Task: estimate the PET-MAD-S 1.6 (machine-learned potential) result for intermetallic Ag9Li [Pmmm, no. 47].
Answer: lowest zone-center optical phonon frequency (negative if imaginary) 32.50 cm-1

Q: What does LAK give for Sn2Pb2Se3Te [P4mm, no. 99] (remark: doubtful: it includes the strain energy of another functional's geometry)?
A: The ΔEf is -0.4 eV atom⁻¹.